Calculated properties

We ran DFT (LDA) on CaCdO7V2 (#5) and found that its average volume per atom is 13.9 Å³ per atom.

We ran DFT-PBEsol on Rb incorporated on the Cs sublattice (Rb_Cs) in AuCsH3 (#139) (1 out of 6) and found that its substitution energy is 0.09 eV.

When Ni incorporated on the Pt sublattice (Ni_Pt) (next to 2 Cu and 10 Pt) in CuPt8 (#139) (4.17% Ni doping) is calculated with DFT-PBEsol (remark: doubtful), the cell spin magnetic moment is 0.834 Bohr magnetons.

We ran r²SCAN+rVV10 on a neutral Sc antisite on the Al site (Sc_Al) (next to 2 Al, 4 Fe and 6 Sc) in AlFeSc (#38) (36-atom host supercell, chemical potentials taken from the elemental phases) (remark: doubtful: it includes the strain energy of another functional's geometry) and found that its E_form is 1.64 eV.

We ran DFT (r2SCAN) on Hf substituting for Sc (next to 4 Cu, 7 Ga and 4 Sc) in Sc3Cu2Ga3 (Cmcm) (1 in 18) and found that its a-axis lattice constant is 4.113 Å, its unit-cell parameter b is 9.863 Å, its c is 13.59 Å, its average nearest-neighbor distance at the 15-coordinate dopant site is 3.083 Å and its relative change in mean atomic volume is -0.324 %.

We ran optPBE-vdW on neutral interstitial Zn (Zn_i) in Al4La2MgZn3 (#115) (30 atoms per supercell) and found that its DOS near E_F (about ±0.4 eV) is 0.325 states/eV per atom.

When a neutral missing N atom (v_N) (site 1 of 2) in C3Hf8N3S2 (#164) (48 atoms per supercell) is calculated with DFT (r2SCAN), the DOS near E_F (about ±0.4 eV) is 0.303 states/eV per atom.

We ran hybrid DFT (HSE06) on a CoGe4NiRu2(010) slab (#8) (9.3 Å thin film) and found that its work function Φ is 4.81 eV.

When a neutral Ru interstitial in SrCaRu2Ge2 (P4mm) (24-atom cell, from the pure elements) is calculated with N12, the E_form is 2.46 eV.

When a neutral As-on-Pd antisite (10-fold site) in Ca2Pd6As3 (P31m) (33-atom cell) is calculated with DFT-PBEsol, the DOS near E_F (about ±0.4 eV) is 0.371 states/eV per atom.

When MnSe4Sn4Te (#87) is calculated with hybrid DFT (HSE06), the net magnetic moment μ is 0.50 Bohr magnetons per atom.

We ran r²SCAN+rVV10 on an AgAlCo2(11-20) slab (#156) (6.7 Å thin film) and found that its net magnetic moment μ is 0.93 Bohr magnetons per atom.

When a neutral missing Ni atom (v_Ni) (site 1 of 5) in GaNi14Ta (#123) (32-atom host supercell, chemical potentials taken from the elemental phases) is calculated with DFT (r2SCAN), the E_form is 1.45 eV.

We ran DFT-PBEsol on Fe2Co5Ni3 (P3m1) and found that its DOS near E_F (about ±0.4 eV) is 1.351 states/eV per atom, its DOS spin polarization near E_F is -26.90 % and its maximum atom-resolved spin moment is 2.150 Bohr magnetons.

We ran hybrid DFT (HSE06) on a CdCl3FRb2(010) slab (#71) (12.9 Å thin film) and found that its theoretical direct band gap is 4.878 eV.

When Ga2NiRh3 (#164) is calculated with MACE-MPA-0 (machine-learned potential), the bulk modulus K is 199 GPa.

When a Co3NiPt2Si3(11-20) slab (#156) (7.6 Å thin film) is calculated with DFT-PBEsol, the DOS near E_F (about ±0.2 eV) is 0.785 states/eV per atom, the DOS spin polarization near E_F is -36.98 % and the maximum atom-resolved spin moment is 0.963 Bohr magnetons.

We ran MACE-MPA-0 (machine-learned potential) on Cu3NiSe2Te2 (#35) and found that its G_VRH is 7.03 GPa, its Hill Young's modulus E_H is 18.73 GPa, its maximum zone-centre vibrational frequency of the computational cell is 207.3 cm⁻¹, its mixing energy relative to Cu3NiTe4 and Cu3NiSe4 in the P-43m structure is -10.90 meV atom⁻¹, its VRH Poisson's ratio is 0.332 and its isotropic aggregate V_P is 2.184 km s⁻¹.

We ran r²SCAN+rVV10 on a neutral Si vacancy in CaAlSiN3 (P21) (36-atom cell, from the pure elements) and found that its E_form is 11.72 eV.

We ran DFT (r2SCAN) on CuLaNiY (#38) and found that its DOS near E_F (about ±0.4 eV) is 0.795 states/eV per atom.

We ran r²SCANh on PdSe3Si (#12) and found that its median photon energy of the optical transitions is 5.076 eV.

We ran PBE0 on P incorporated on the Se sublattice (P_Se) in Al2MgSe4 (#121) (1 out of 20) (remark: doubtful) and found that its theoretical largest gap near E_F is 2.487 eV.

We ran r²SCAN-L on a neutral Bi-on-Zr antisite (site 1 of 2) in Zr3Ni4Bi2Sb2 (Fmm2) (33-atom cell, from the pure elements) (remark: doubtful: it includes the strain energy of another functional's geometry) and found that its E_form is 3.35 eV.

When the (010) surface of BaAgBiS3 (P21/m) (8.2 Å film) is calculated with optB88-vdW (remark: doubtful: it includes the strain energy of another functional's geometry), the specific surface energy is 0.62 J/m².

When a neutral N interstitial in ZrTi2AgN (P4/mmm) (30-atom cell) is calculated with hybrid DFT (HSE06), the DOS near E_F (about ±0.4 eV) is 0.437 states/eV per atom.

We ran DFT (LDA) on the (110) surface of TiCoAl (Cmcm) (10.9 Å film) and found that its work function Φ is 3.22 eV.

When YTi2Rh3 (P4/mmm) is calculated with DFT-PBEsol, the average volume per atom is 16.1 Å³ per atom.

We ran DFT (r2SCAN) on an Ag2RaS4Sn(010) slab (#23) (14.5 Å thin film) and found that its electron affinity (EA) is 4.00 eV.

We ran DD-RSH-CAM on wurtzite BeSe and found that its theoretical bandgap is 4.55 eV. As measured, BeSe (adamantine, F-43m) has a band gap of 4.3 eV (300 K).

We ran DFT (LDA) on a neutral missing Ni atom (Va_Ni) in NiV7 (#229) (Ni-rich environment, 32 atoms per supercell) (remark: doubtful: it includes the strain energy of another functional's geometry) and found that its E_form is 3.13 eV.

We ran PET-OMat-S (machine-learned potential) on a MgPbS2(100) slab (#12) (14.0 Å thin film) and found that its specific surface energy is 0.14 J/m².

When a CuLaO3(010) slab (#57) (12.6 Å thin film) is calculated with hybrid DFT (HSE06), the theoretical direct band gap is 2.413 eV.